Computed values

TiBr$_2$Cl$_4$ (#1) by r2SCAN+rVV10 with independent particles and HSE06's gap, where absorption reaches 1 per μm → optical absorption edge taken at α = 1 μm⁻¹ 2.29 eV
Ba$_2$OTe (#129) by r2SCAN with independent particles and HSE06's gap, where absorption reaches 1 per μm → optical absorption edge taken at α = 1 μm⁻¹ 2.87 eV
Hg8Sb3O4F15 (P-1) by r2SCAN with independent particles and HSE06's gap, where absorption reaches 1 per μm (remark: by direct transitions alone, 0.15 eV above the indirect gap) → optical absorption edge taken at α = 1 μm⁻¹ 3.36 eV
TlNa$_3$F$_6$ (#146), gap: HSE06, wavelength: 589, thickness: 500 by r2SCAN+rVV10 with independent particles and HSE06's gap, where absorption reaches 1 per μm (remark: by direct transitions alone, 0.41 eV above the indirect gap) → optical absorption edge taken at α = 1 μm⁻¹ 5.90 eV
BiSI (#59) by r2SCAN+rVV10 with independent particles and r2SCAN+rVV10's gap, where absorption reaches 1 per μm (remark: by direct transitions alone, 0.11 eV above the indirect gap) → optical absorption edge taken at α = 1 μm⁻¹ 1.71 eV
Cu$_3$KTe$_2$ (#12) by r2SCAN+rVV10 with independent particles and HSE06's gap, where absorption reaches 1 per μm (remark: 0.45 eV above the gap) → optical absorption edge taken at α = 1 μm⁻¹ 1.55 eV
Ga$_2$HgSe$_2$ (#187) by r2SCAN+rVV10 with independent particles and HSE06's gap, where absorption reaches 1 per μm (remark: by direct transitions alone, 0.28 eV above the indirect gap) → optical absorption edge taken at α = 1 μm⁻¹ 2.18 eV
BNTe (#150) by r2SCAN with independent particles and r2SCAN's gap, where absorption reaches 1 per μm (remark: by direct transitions alone, 0.38 eV above the indirect gap) → optical absorption edge taken at α = 1 μm⁻¹ 1.01 eV
PdHg$_2$F$_4$ (#71) by an independent-particle absorption spectrum (r2SCAN, shifted to HSE06's gap) → optical absorption edge taken at α = 1 μm⁻¹ 2.91 eV, IPA optical dielectric constant 3.87, theoretical blueshift of the optical absorption onset from the electronic band gap 0.00 eV
Al$_3$AsS$_3$ (#25), gap: HSE06, wavelength: 589, thickness: 500 by r2SCAN with independent particles and HSE06's gap, where absorption reaches 1 per μm (remark: by direct transitions alone, 1.00 eV above the indirect gap) → optical absorption edge taken at α = 1 μm⁻¹ 3.66 eV
Sn3S2Cl2 (R-3m) by r2SCAN+rVV10 with independent particles and r2SCAN+rVV10's gap, where absorption reaches 1 per μm → optical absorption edge taken at α = 1 μm⁻¹ 1.09 eV
ZrCuNaSe$_3$ (#62) by an independent-particle absorption spectrum (r2SCAN, shifted to HSE06's gap) → optical absorption edge taken at α = 1 μm⁻¹ 1.18 eV, IPA optical dielectric constant 8.01, Δn(ω→0) in the IPA 0.369, static refractive index in the independent-particle approximation 2.83, variation of the optical absorption onset with polarisation 0.61 eV, theoretical blueshift of the optical absorption onset from the electronic band gap 0.15 eV